PET-OMat-S (machine-learned potential) predicts that SnSb2S2Te2 (R-3m, no. 166) has a formation energy of -0.07 eV per atom.

PBE+D3(BJ) gives SnSSe (P3m1, no. 156) a theoretical min. direct gap of 0.897 eV.

DFT (r2SCAN) predicts that a (11-20)-oriented MgZnSSe surface (R3m, no. 160) (4.0 Å film) has an electron affinity χ of 3.09 eV.

SevenNet-l3i5 (machine-learned potential) gives V4Co2Ni2Si3Ge (Fmm2) a formation energy of -0.38 eV per atom.

DFT (LDA) predicts that a (11-20)-oriented AuInTe2 surface (P3m1, no. 156) (4.5 Å film) has an E_vac − E_VBM of 5.29 eV.

DFT (r2SCAN) predicts that a (10-10)-oriented Sn3STe2 surface (P-3m1, no. 164) (7.5 Å film) has an electron affinity χ of 4.39 eV.

HSE06@PBE gives a 2D sheet of r-BN (2 layers) (remark: doubtful) an E_vac − E_VBM of 6.55 eV.

DFT-PBE gives a neutral In vacancy (site 2 of 5) in In5AlN6 (P3m1) (36-atom cell, from the pure elements) a formation energy E_f of 6.00 eV.

PBE0@PBE predicts that a 2D sheet of InSe has a theoretical band gap of 3.07 eV.

DFT-PBE predicts that a (010)-oriented TaWO4 surface (Cmmm, no. 65) (3.5 Å film) has a workfunction of 5.09 eV.

DFT-PBEsol gives a (010)-oriented In2SbBi surface (P2_1/m, no. 11) (4.8 Å film) a workfunction of 4.21 eV.

DFT (LDA) gives CaF2-type CoSi2 an average DOS within approximately ±0.2 eV of the Fermi level of 0.331 states/eV per atom and an average vF of 7.727 10⁵ m/s.

DFT (LDA) gives a neutral Al-on-Ga antisite (site 1 of 2) in InGaAlN3 (P3m1) (36-atom cell, from the pure elements) (remark: doubtful: it includes the strain energy of another functional's geometry) a formation energy E_f of -1.81 eV.

HSE06@PBE gives ordered Sn0.1Ge0.1Si0.8 (P1, no. 1) a theoretical band gap of 1.08 eV.

PET-OMat-S (machine-learned potential) gives a 2D sheet of AlIn7Ga4Te2Se10 a formation energy of -0.51 eV per atom.

DFT-PBEsol gives a (11-20)-oriented CuPt-ordered GaP0.5As0.5 surface (5.8 Å film) an electron affinity χ of 5.03 eV.

DFT-PBEsol predicts that neutral Nb on the Al site (NbAl) (next to 8 Al and 4 Ti) in Ti4Nb3Al9 (P4/mmm, no. 123) (32-atom cell, from the pure elements) has a formation energy E_f of -0.63 eV.

DFT-PBEsol predicts that a neutral Hf vacancy (VHf) in HfZrCN (R3m, no. 160) (28-atom cell) has an average outward relaxation of the first-neighbor shell around the defect of 0.130 angstrom and a maximum atomic displacement in the host lattice of 0.149 angstrom.

rev-vdW-DF2 predicts that Sb3GaSe4Te2 (Cm, no. 8) has a cell volume per atom of 27.8 A^3/atom.

DFT-PBE predicts that a neutral S-on-Hg antisite in HgZnS2 (R3m) (28-atom cell) has a total spin magnetic moment of the cell of 2 μB and a highest spin moment of any atom of 0.589 μB.

PBEsol+D3 gives the (100) surface of KH2N (P42/ncm) (5.0 Å film) a theoretical min. direct gap of 2.403 eV.

DFT-PBEsol gives neutral Cd on the Zn site (CdZn) (site 2 of 4) in CdZn2O3 (Cm, no. 8) (36-atom cell) an average outward relaxation of the first-neighbor shell around the defect of 0.189 angstrom and a maximum atomic displacement in the host lattice of 0.210 angstrom.

rVV10 predicts that a 2D sheet of TiS2 (P6_3/mmc, no. 194) (1 layer) has an E_vac − E_VBM of 6.86 eV.

DFT (LDA) gives CrPd3Co2O6 (C2/m) (remark: doubtful: it includes the strain energy of another functional's geometry) a formation energy of -1.34 eV per atom.